Calculations on the RbAuO2 (1 0 0) surface (Cmcm) (4.7 Å thin film) with PBEsol yield an electron affinity of 1.7 eV.

When CdTe (zinc blende, F-43m) is measured, the electron affinity is 4.28 eV (300 K). Calculations on the wurtzite cadmium telluride (11-20) surface (P63mc) (11.7 Å thin film) with HSE06@PBE yield an electron affinity of 3.8 eV.

Calculations on the CdHgZn2S4 (0 1 0) surface (Cm) (9.9 Å thin film) with r2SCAN yield an electron affinity of 4.1 eV.

Calculations on the Ga6P3Sb2As (1 0 0) surface (C2) (6.1 Å thin film) with PBE yield an electron affinity of 4.6 eV.

In experiments on Y2O3 (Ia-3), the electron affinity is 1.84 eV. With HSE06@PBE, we obtain for the A-type yttria (11-20) surface (P-3m1) (3.7 Å thin film) an electron affinity of 1.6 eV.

With PBEsol, we obtain for the Ga2S2Se (0 1 0) surface (Cc) (13.1 Å thin film) an electron affinity of 4.6 eV.

Calculations on a 2D sheet of ordered W0.5Mo0.5Se2 (Pmmn) (2-layer) with r²SCAN+D3(BJ)-ATM yield an electron affinity of 3.9 eV.

With PBEsol, we obtain for a (11-20)-oriented slab of ScYN2 (approximately 8 Å thick) an electron affinity of 1.8 eV.

Calculations on the ordered CaCl1.5Br0.5 (11-20) surface (P-6m2) (7.1 Å thin film) with PBE0@PBE yield an electron affinity of 1.4 eV.

With r2SCAN, we obtain for a 2D sheet of ordered ZrSe0.25S1.75 an electron affinity of 5.2 eV.

Calculations on the (11-20) surface of GaAl2PAs2 (P3m1) (4.0 Å film) with rev-vdW-DF2 yield an electron affinity of 3.9 eV.

With r2SCAN, we obtain for the ordered Sn0.5Si0.5O2 (0 1 0) surface (Cmmm) (9.8 Å thin film) an electron affinity of 5.2 eV.